Calculated properties

At the PET-OMAD-S (machine-learned potential) level, InKS in No. 62 shows a ΔH_f of -0.6 eV atom⁻¹. At the r²SCANh level, CsTlGeCl5Br in Imm2 shows an average volume per atom of 29 Å^3/atom. According to r²SCAN+rVV10, NbHfZr2Se8 in No. 12 has a minimum distance from Nb to its nearest neighbors of 2.623 angstrom and a maximum first-shell bond length around niobium of 2.623 angstrom. At the GGA-PBEsol level, AuRb3CsBr3 in No. 38 (remark: doubtful) shows a hole effective mass (harmonic mean over directions) of 2.649 mₑ. At the DFT-LDA level, Mg2PbSnSe4 in Pmm2 shows an average volume per atom of 24 Å^3/atom. According to HSE06 hybrid DFT, W6B3C in No. 38 has an average volume per atom of 11 Å^3/atom. At the CHGNet 0.3.0 (machine-learned potential) level, GaSc2N3 in No. 164 (biaxially strained by +1% in the (0001) plane, cell otherwise fixed) shows an energy difference ΔE with respect to the unstrained lattice of 2.766 meV per atom and an avg. in-plane stress (+ = tension) of 3.993 GPa. At the BEEF-vdW level, Co2Rh3Ca2B4 in No. 69 shows an average volume per atom of 13 Å^3/atom. At the GGA-PBEsol level, ThCs2I2Br4 in No. 12 shows a ΔH_f of -1.9 eV atom⁻¹. According to MS2, ScCuSn in P63mc has a D(E) averaged from about 0.2 eV below to about 0.2 eV above E_F of 0.186 states/eV per atom. At the rVV10 level, Al2Te2ClBr in No. 8 shows a ΔH_f of -0.9 eV atom⁻¹. At the r2SCAN meta-GGA level, Cd3BaTe4 in No. 123 shows a D(E) averaged from about 0.2 eV below to about 0.2 eV above E_F of 0.401 states/eV per atom.